Task: estimate the ωB97M-V/SMD//B3LYP-D4 result for the second transition state in the aqueous cleavage of the Si-Br bond of Si(SiH3)3-Br (a cluster model of silicon after a halogen's etch) by water (4 further explicit waters, in pure water, associative path; at this point: Si-Br breaks and H transfer).
Answer: Wiberg index of the scissile Si–Br bond to the leaving group 0.19, intrinsic atomic orbital (IAO) charge on the Si center 0.39 e and q_IAO(leaving Br) -0.73 e